- Be₂ZnCu₃ in P-3m1: LAK (remark: doubtful: it includes the strain energy of another functional's geometry) energy of mixing from BeCu and ZnCu in the Pm-3m structure 55.78 meV/atom